Si₄O₅N₂ (amorphous), reaction Si-O + H2O → Si-OH + H-O of one molecule with one Si-O bond, at one 1.61 Å bond picked as typical, with the attacked Si bonded to 3 O and 1 N, and the leaving O to 2 Si at an angle of 149° to the bond by rev-vdW-DF2 on r²SCAN+rVV10 geometries (remark: not checked against measurements; a learned potential made the glass) -> ΔE(free molecule + empty glass → pre-reaction complex) -0.02 eV